When Cr$_3$NiB$_2$ (Fmm2, orthorhombic) is calculated with r2SCAN, the mean atoms-in-molecules (AIM) basin volume for Cr is 9.4 Å^3, the mean atoms-in-molecules (AIM) basin volume for Ni is 10.5 Å^3 and the mean atoms-in-molecules (AIM) basin volume for B is 8.4 Å^3.

When C$_4$H$_{13}$N$_3$NiO$_6$V$_2$ (P-1, triclinic) is calculated with r2SCAN+rVV10, the occupation n_3d per V atom is 3.0, the normalized first moment of the occupied V 3d projected density of states about the VBM is -4.71 eV, the occupation n_2p per C atom is 2.9, the normalized first moment of the occupied C 2p projected density of states about the VBM is -5.93 eV, the occupation n_2p per O atom is 4.8 and the normalized first moment of the occupied O 2p projected density of states about the VBM is -3.84 eV.

When C2H4N6O (Pnn2) is calculated with r2SCAN+rVV10, the occupation n_2p per N atom is 3.3 and the normalized first moment of the occupied N 2p projected density of states about the VBM is -4.96 eV.

When Cs3Er3US8 (No. 166) is calculated with HSE06 (remark: 4f levels left out), the theoretical bandgap energy is 2.63 eV.

When AsI$_3$F$_6$ (P-1, triclinic) is calculated with r2SCAN+rVV10, the effective mass of electrons is 4.50 m_0.

We ran r2SCAN on KZnP$_3$O$_9$ (R3, rhombohedral) and found that its energy above the hull (EAH) is 0.0 meV per atom, its energy of cohesion is 5.03 eV per atom and its calculated density is 2.72 g/cm^3.

We ran r2SCAN+rVV10 on BiIn$_3$Te$_6$ (P2$_1$/m, monoclinic) and found that its 46 component of the elastic stiffness tensor in Voigt notation is 5.1 GPa.

When SrPd4As3 (P4/mmm) is calculated with r2SCAN, the spectral position of the reflectivity minimum is 690 nm and the reflectance R(λ$_{dip}$) is 47 %.

We ran r2SCAN+rVV10 on BaTe$_2$ (I4/mcm, tetragonal) and found that its principal EFG component V$_{zz}$ at the Ba site is -0.45 ×10²¹ V/m², its quadrupole asymmetry parameter for barium is 0.00, its Ba quadrupolar coupling magnitude is 2.58 MHz, its highest nuclear quadrupole resonance frequency of barium is 1.29 MHz, its principal EFG component V$_{zz}$ at the Te site is 77.1 ×10²¹ V/m² and its quadrupole asymmetry parameter for tellurium is 0.06.

When Ba2GeP2 (P21/c) is calculated with r2SCAN + spin-orbit coupling, the energy separation of the spin-split valence bands is 0.00 meV, the linear-in-k valence-band spin-splitting parameter is 0.00 eV Å, the magnitude of the conduction-band spin splitting is 0.00 meV and the conduction-band spin-splitting coefficient α is 0.00 eV Å.

When La$_3$IrSn$_3$Ge$_2$ (P-62m, hexagonal) is calculated with r2SCAN, the real part of the dielectric function at 633 nm is 6.5 and the imaginary part of the relative permittivity at 633 nm is 17.

We ran r2SCAN+U on YbMnF7 (P21) and found that its principal EFG component V$_{zz}$ at the Mn site is -1.83 ×10²¹ V/m², its quadrupole asymmetry parameter for manganese is 0.56, its Mn quadrupolar coupling magnitude is 14.6 MHz and its highest nuclear quadrupole resonance frequency of manganese is 4.15 MHz.

We ran r2SCAN+rVV10 on AuF (Pnma) and found that its density of electronic states at ε$_F$ is 0.054 per eV per atom.

We ran r2SCAN on La$_2$Ir$_4$SnSb$_3$ (P-4m2, tetragonal) and found that its principal EFG component V$_{zz}$ at the La site is 4.50 ×10²¹ V/m², its quadrupole asymmetry parameter for lanthanum is 0.54, its La quadrupolar coupling magnitude is 22.4 MHz, its highest nuclear quadrupole resonance frequency of lanthanum is 4.65 MHz, its principal EFG component V$_{zz}$ at the Sn site is -11.4 ×10²¹ V/m² and its quadrupole asymmetry parameter for tin is 0.00.

We ran r2SCAN on HoAlTeO$_6$ (P-31c, trigonal) (remark: 4f levels left out) and found that its energy above the hull (EAH) is 0.0 meV per atom, its calculated density is 6.53 g/cm^3 and its energy of formation including the spin-orbit interaction is -2.599 eV per atom.

When Ca$_2$ScSbO$_6$ (P2$_1$/m, monoclinic) is calculated with r2SCAN, the r2SCAN band gap without spin-orbit coupling is 3.65 eV.

We ran r2SCAN on YFeCoP$_2$ (I-4m2, tetragonal) and found that its formation energy from the elements is -0.94 eV per atom.

When KTlUBr6 (P-31c) is calculated with r2SCAN+U, the energy above the hull (EAH) is 26 meV per atom and the calculated density is 4.37 g/cm^3.

We ran r2SCAN on CrNi6Sn (P4/mmm) and found that its formation energy from the elements is -0.04 eV per atom.

When V6WCr5 (Cmmm) is calculated with r2SCAN, the mean atoms-in-molecules (AIM) basin volume for V is 11.2 Å^3, the mean atoms-in-molecules (AIM) basin volume for W is 19.9 Å^3 and the mean atoms-in-molecules (AIM) basin volume for Cr is 13.7 Å^3.

When BaMg$_2$MnTe$_4$ (Cmcm, orthorhombic) is calculated with r2SCAN+rVV10, the Mg quadrupolar coupling magnitude is 1.88 MHz, the highest nuclear quadrupole resonance frequency of magnesium is 0.547 MHz, the principal EFG component V$_{zz}$ at the Mn site is 0.50 ×10²¹ V/m², the quadrupole asymmetry parameter for manganese is 0.44, the Mn quadrupolar coupling magnitude is 4.03 MHz and the highest nuclear quadrupole resonance frequency of manganese is 1.17 MHz.

When Ca2Mg3Au9 (C222) is calculated with r2SCAN, the CIELAB lightness L* is 87, the CIE a* is -4, the b* coordinate in CIELAB colour space is 5 and the C* (CIELAB color) is 7.

When Ra$_2$SrSe$_3$ (P-3m1, trigonal) is calculated with r2SCAN+rVV10, the effective mass of electrons is 0.43 m_0.

When CuPtWO$_6$ (Pc, monoclinic) is calculated with r2SCAN, the formation energy from the elements is -1.34 eV per atom.